{"compound": "Ga3La", "space_group": "C2/m", "system": "Al_{Ga} defect (site 3 of 3), sublattice concentration 1/24", "method": "r2SCAN", "unit cell dimension a [Å]": 11.52, "lattice constant b [Å]": 4.274, "c-axis length [Å]": 7.305, "avg. dopant–NN distance (5 neighbors) [Å]": 2.632, "ΔV/V (per-atom volumes) [%]": 0.145}
{"compound": "Ga7P2As5", "space_group": "I-4m2", "system": "neutral As vacancy (site 2 of 3), 28-atom cell", "method": "PBEsol", "remark": "doubtful", "total spin moment ms of the cell [μB]": 0.427, "maximum local spin moment [μB]": 0.042}
{"compound": "AuLaPd2(001) surface", "space_group": "Pmma", "system": "13.7 Å thick film", "method": "MACE-MPA-0 (machine-learned potential)", "γ_surf [J m-2]": 0.78}
{"compound": "MnNa2NiO4", "space_group": "P2/m", "system": "neutral V_{Mn} defect, 32-atom cell, μi = μi(pure element)", "method": "TM", "remark": "doubtful: it includes the strain energy of another functional's geometry", "formation energy E_f [eV]": 5.00}
{"compound": "V5W3", "space_group": "Cmmm", "method": "HISS", "ΘD (elastic) [K]": 343.2}
{"compound": "AlBaGa(100) surface", "space_group": "P4/nmm", "system": "11.1 Å thick film", "method": "PBEsol+D3(BJ)", "remark": "doubtful: it includes the strain energy of another functional's geometry", "γ_surf [J m-2]": 1.05}
{"compound": "AuCu5Sn6(11-20) surface", "space_group": "P-31m", "system": "3.6 Å thick film", "method": "HISS", "remark": "doubtful: it includes the strain energy of another functional's geometry", "γ_surf [J m-2]": 0.65}
{"compound": "Au4PtY5", "space_group": "P4/mmm", "method": "PBEsol", "V/N [A^3/atom]": 22.0}
{"compound": "Al4CuNi2Pt", "space_group": "P4mm", "method": "vdW-DF", "electronic density of states near the Fermi level (within about 0.2 eV) [states/eV per atom]": 0.312}
{"compound": "ScZnVO4", "space_group": "Imma", "method": "PBEsol", "electronic density of states near the Fermi level (within about 0.4 eV) [states/eV per atom]": 0.346, "near-EF spin polarization [%]": 92.92, "maximum local spin moment [μB]": 1.525}
{"compound": "CdIn2SnAsP3", "space_group": "Cm", "method": "r2SCAN", "G_VRH [GPa]": 31.74, "Hill-averaged Young's modulus [GPa]": 81.75, "ΔH_mix relative to CdIn2SnAs4 (I-42m) and CdIn2SnP4 (I-42m) [meV per atom]": 2.766, "Poisson's ratio (Hill)": 0.288, "aggregate compressional wave velocity VP [km s⁻¹]": 4.632, "aggregate shear-wave velocity VS [km s⁻¹]": 2.529}
{"compound": "AuCaGa2Pd(100) surface", "space_group": "P4/nmm", "system": "4.2 Å thick film", "method": "HSE06", "remark": "doubtful", "electron work function [eV]": 3.60}